DFT results

According to TM, fluorite-type Al2Cu has a density of states within about 0.2 eV of the Fermi energy of 0.280 states/eV per atom, an average Fermi velocity of 11.32 10⁵ m/s and a relative energy vs. the I4/mcm polymorph of 47.54 meV/atom. At the r²SCAN level, MgRh5 (No. 155) (+2.4% equibiaxial strain in (0001)) shows a density of states within about 0.2 eV of the Fermi energy of 1.416 states/eV per atom, a strain-induced change in total energy of 18.27 meV/atom and a mean in-plane stress (negative in compression) of 8.114 GPa. According to r2SCAN+SOC, Sn5C3Si2 (Cm) has a density of states within about 0.2 eV of the Fermi energy of 0.103 states/eV per atom. At the LDA (VWN) level, LaRuNi (No. 74) shows a density of states within about 0.2 eV of the Fermi energy of 0.781 states/eV per atom.